Simulation summary

According to HISS, a Si dangling bond (backed by two Si and one Ge, a model of the Pb1 centre) near the interface of SiO₂ on fully strained Si₀.₇₅Ge₀.₂₅(001) (a∥ = a_Si) (1.0 Å into the Si0.75Ge0.25 from interface 1, total charge +1, reaction: Si-F → bare Si + F in a nearby bond) (remark: one path at one site in one model; the bonds that change differ from those named; the products have a lower arrangement; not checked against measurements) has an energy of the final state relative to the neutral passivated site alone and a hole at the valence-band edge of Si₀.₇₅Ge₀.₂₅ of 2.25 eV.